First-principles data

| Crystal | Symmetry | System | Theory | Calculated direct band gap [eV] |
|---|---|---|---|---|
| W₄SSe₇ | Cm, monoclinic | uniaxial [100] strain of +3%, laterally clamped | GFN1-xTB (tight binding) | 1.640 |
| cesium silver oxide Cs₃AgO | P6₃/mmc, hexagonal | biaxially strained by -3% in the (10-10) plane | PBEsol | 1.379 |